DFT results

With r²SCAN+U+rVV10, we obtain for FeLi3Mn2O6 (C2/m, No. 12) a largest atomic moment of 3.91 μB, a magnetisation of 0.00 T and a lead of parallel spins over the best other order of -68 meV per magnetic atom.

Calculations on BeGaMnPt (I-4m2, No. 119) with r2SCAN meta-GGA yield a largest atomic moment of 3.65 μB, a magnetisation of 0.00 T, a size of the spin polarisation at Fermi level of 0.0 % and a lead of parallel spins over the best other order of -52.5 meV per magnetic atom.

Calculations on F4FeK (I41/a, No. 88) with r²SCAN+U yield a largest atomic moment of 3.91 μB, a magnetisation of 0.00 T and a lead of parallel spins over the best other order of -4 meV per magnetic atom.

With DFT (PBE), we obtain for Se2V (P-3m1, No. 164) a largest atomic moment of 0.61 μB, a magnetisation of 0.00 T, a size of the spin polarisation at Fermi level of 0.0 % and a lead of parallel spins over the best other order of -0.4 meV per magnetic atom.

Calculations on As2MoNa2Pd (P-4m2, No. 115) with r2SCAN meta-GGA (remark: the magnetic order is undecided) yield a largest atomic moment of 0.23 μB, a magnetisation of 0.03 T, a size of the spin polarisation at Fermi level of 64 % and a lead of parallel spins over the best other order of 0.0 meV per magnetic atom.

Calculations on BrCl2Fe (C2/c, No. 15) with r²SCAN+U+rVV10 yield a largest atomic moment of 3.97 μB, a magnetisation of 0.00 T and a lead of parallel spins over the best other order of -129 meV per magnetic atom.

Calculations on AsLa4P2 (Cmc21, No. 36) with r2SCAN meta-GGA yield a largest atomic moment of 0.09 μB, a magnetisation of 0.04 T, a size of the spin polarisation at Fermi level of 6 % and a lead of parallel spins over the best other order of 18 meV per magnetic atom.

Calculations on CrO8S2Tl (P-3, No. 147) with r2SCAN meta-GGA (remark: the magnetic order is undecided) yield a largest atomic moment of 2.43 μB, a magnetisation of 0.21 T and a lead of parallel spins over the best other order of 0.0 meV per magnetic atom.